First-principles data

Within r2SCAN on r2SCAN+rVV10 geometries, a substrate-free HfO2 film 3 cation layers thick, cut parallel to the (-111) plane of the monoclinic P21/c crystal (4 H2O adsorbed on each surface per 44 Å² cell) (remark: not checked against measurements; some molecules are loosely bound and turn easily; sensitive to the arrangement of H) is found to have an abs. face-to-face vacuum-level offset of 0.03 eV.
Within LDA on r2SCAN+rVV10 geometries, a free-standing (110) film of 8 cation layers cut from monoclinic (P21/c) ZrO2 (with 3 HCl taken up on each face per 39 Å² cell) (remark: not checked against measurements; sensitive to the arrangement of H) is found to have an abs. face-to-face vacuum-level offset of 0.00 eV.
a free-standing (101) film of 5 cation layers cut from tetragonal (P42/nmc) Hf0.5Zr0.5O2 (indexed on a 3.6 × 3.6 × 5.2 Å cell, Hf and Zr in alternate planes, with 3 HCl taken up on each face per 45 Å² cell) was studied in r2SCAN on r2SCAN+rVV10 geometries (remark: not checked against measurements; it may have no barrier to the lower form; sensitive to the arrangement of H; only metastable), where its abs. face-to-face vacuum-level offset equals 0.37 eV.
Within LDA on r2SCAN+rVV10 geometries, a free-standing (001) film of 6 cation layers cut from brookite (Pbca) TiO2 (indexed on a 9.2 × 5.4 × 5.1 Å cell, with 2 HCl taken up on each face per 50 Å² cell) (remark: not checked against measurements; sensitive to the arrangement of H) is found to have an abs. face-to-face vacuum-level offset of 0.00 eV.
Within r2SCAN on r2SCAN+rVV10 geometries, an unsupported (11-20) nanosheet of 10 cation layers taken from the wurtzite polymorph of ZnO (P6_3mc) (3 HF adsorbed on each surface per 29 Å² cell) (remark: not checked against measurements; sensitive to the arrangement of H) is found to have an abs. face-to-face vacuum-level offset of 0.00 eV.
a free-standing (001) film of 6 cation layers cut from θ (C2/m) Al2O3 (indexed on a 11.8 × 2.9 × 5.6 Å cell, 2×1 cell, with 2 × (O replaced by NH) on each face per 34 Å² cell) was studied in PBEsol on r2SCAN+rVV10 geometries (remark: not checked against measurements; sensitive to the arrangement of H), where its abs. face-to-face vacuum-level offset equals 0.00 eV.
Within r2SCAN+rVV10, an unsupported (10-10) nanosheet of 6 cation layers taken from the wurtzite polymorph of GaN (P6_3mc) (2 adsorbed HCl per face in a 2×1 cell (33 Å²)) (remark: not checked against measurements; sensitive to the arrangement of H) is found to have an abs. face-to-face vacuum-level offset of 0.00 eV and a change in ionization potential relative to the bare film (from the bulk VBM, averaged over both surfaces) of 1.60 eV.